DFT-HSE06 run on zinc blende gallium monophosphide, zinc–hydrogen defect pair (Zn_Ga–H_i), charge -1, spin 1/2, about Cs symmetry, nucleus: P with 1 H at 1.51 Å, 3 Ga at 2.34 to 2.58 Å and 1 Zn at 2.42 Å, 2.58 Å from the atom with the most spin (remark: this charge is never the stable one; the isotropic part lacks core polarization) finished: ³¹P HFC Axx (principal value of smallest magnitude) = 319 MHz, ³¹P A-tensor principal component of second-largest magnitude = 383 MHz, strongest principal phosphorus-31 hyperfine coupling = 397 MHz